First-principles data

1. Pt2CuAl in Pmmm: AM05 average DOS within approximately ±0.2 eV of the Fermi level 0.239 states/eV per atom, average Fermi velocity 8.435 10⁵ m/s
2. ZrPdAg in I4mm: PET-OMAD-S (machine-learned potential) isotropic shear modulus μ (Hill approximation) 45.52 GPa, VRH Young's modulus 123.0 GPa, elastic stiffness coefficient c11 165.6 GPa, elastic stiffness coefficient c12 143.6 GPa, elastic stiffness coefficient c13 96.04 GPa, elastic stiffness coefficient c33 232.8 GPa
3. alpha-Li3Sb: HSE06 calculated band gap E_g 0.91 eV; vs experiment: band gap = 1.0 eV (hexagonal, n-type photocathode)
4. orthorhombic BaTiO3, +0.75% shear, axes [001] and [010]: rigid-ion Morse (force field) (remark: doubtful) energy relative to the unstrained structure 0.108 meV atom⁻¹, σ_shear 0.363 GPa
5. In2GaN3 in Pm, no. 6: SevenNet-0 (machine-learned potential) mean atomic volume 14.6 Å3/atom
6. TiSnPtSe6 in Cm, no. 8: MACE-MPA-0+D3(BJ) (machine-learned potential) bulk modulus B_0 38 GPa
7. NaMgTeI in P3m1: HSE06 calculated minimum direct band gap 3.408 eV
8. In4GaAs3Sb2 in R3m, no. 160, pressurized to 6 GPa: AM05 calculated band gap E_g 0.00 eV
9. Ba2LiCu in P4/mmm, no. 123: rev-vdW-DF2 (remark: doubtful) average Fermi velocity 3.216 10⁵ m/s
10. Ca2InSn in P4/mmm, no. 123: HSE12s calculated band gap E_g 0.00 eV
11. MgS2 in Pa-3, no. 205, (001) in-plane biaxial strain of +2%, no out-of-plane cell relaxation: PBEsol+D3(BJ) calculated minimum direct band gap 2.571 eV
12. Ba2CN2BrI in Cm, no. 8: PBEsol ε_s 9.5